Calculated properties

gaseous HfMeF, name: fluoro(methyl)hafnium
functional: ωB97M-V//ωB97X-D3(BJ)
remark: not checked against measurements; the spin-orbit correction may lower a closed shell slightly too much
ionization energy without geometry relaxation: 7.21 eV
IE_ad: 7.00 eV
electron affinity (vertical): 0.42 eV
electron affinity E(optimized neutral) − E(optimized anion): 0.51 eV

HCOO* → CO2* + H* on Ir(111)
functional: rev-vdW-DF2
remark: this method missed its lab check
activation energy (E_a) relative to the adsorbed reactant state: 1.14 eV

amorphous SiO2 surface carrying 4.1 × 10¹⁴ OH/cm², band of the rock of CH3 bonded to N (mixed with the antisymmetric deformation of CH3 bonded to N; the highest in wavenumber of 4 such; one mode per cell) at the reacting site after the step O-H* + O-Hf(C5H5)(NMe2)2* → (O)2Hf(C5H5)(NMe2)* + HNMe2 (earlier: HfCp(NMe2)3 binds at O-H and loses NMe2 as HNMe2), simulation cell of 1.5 nm²
functional: r²SCAN+rVV10
remark: not checked against measurements; one small patch, and a learned potential made the glass; the product may have lower forms
surface-normal component of the infrared intensity per cell: 1.3 km/mol

amorphous InGaZnO4 quenched at 270 K/ps, O atom (bonded to 2 In and 2 Zn; 2.91 Å from the defect) at interstitial H (charge +1; as a hydroxyl; nearest metals Zn at 2.5 Å, Ga at 2.6 Å, In at 2.6 Å, Zn at 2.9 Å and In at 3.1 Å)
functional: DFT (r2SCAN)
remark: not checked against measurements; a learned potential made the glass; without the cell's charged background, about 0.2 eV higher per unit of positive charge; with the core hole its sign may differ
initial-state O 1s binding energy relative to the average for oxygen in the defect-free film: -0.01 eV
ΔE_B(O 1s, initial state) with respect to the same site in the defect-free cell: 0.18 eV